Computed values

formula  symmetry  system  method  remark  axial ⁹¹Zr hyperfine coupling b (A∥ = a + 2b) [MHz]
monoclinic O$_2$Zr  -  $\mathrm{H_{i}}$-$\mathrm{V_{O}}$ pair, charge -2, spin 1/2, on the O site with 4 Zr at a mean 2.21 Å, about C1 symmetry, nucleus: Zr with 1 H at 2.07 Å and 6 O at 2.07 to 2.31 Å, 3.27 Å from the atom with the most spin  PBEsol on HSE06 geometries  hardly checked against measurements for such a metal; the orbital term is left out, and may be large; the isotropic part lacks core polarization  4.19
monoclinic HfO$_4$Zr  Pc  $\mathrm{N_{i}}$ center, polar orthorhombic phase, Hf and Zr in alternate (001) planes, charge -2, spin 1/2, about C1 symmetry, nucleus: Zr with 1 N at 2.11 Å and 7 O at 2.14 to 2.61 Å, 2.11 Å from the atom with the most spin  r2SCAN on HSE06 geometries  this charge is never the stable one; the isotropic part lacks core polarization; in a test radical the isotropic part was over 25% off the all-electron value  -1.24
alpha-quartz O$_2$Si  P3$_2$21  $\mathrm{H_{i}}$-$\mathrm{Zr_{Si}}$ pair, charge 0, spin 1/2, about C1 symmetry, nucleus: Zr with 4 O at 1.93 to 2.19 Å, part of the defect and with the most spin  r2SCAN on HSE06 geometries  hardly checked against measurements for such a metal; this charge is never the stable one; the orbital term is left out, and may be large; the isotropic part lacks core polarization; in a test radical the isotropic part was over 25% off the all-electron value  -10.8
ZrSiO4  I41/amd  vacancy of Si, charge -1, spin 1/2, about C1 symmetry, nucleus: Zr with 8 O at 1.98 to 2.39 Å, 3.21 Å from the atom with the most spin  HSE  the state is in doubt; the isotropic part lacks core polarization  0.13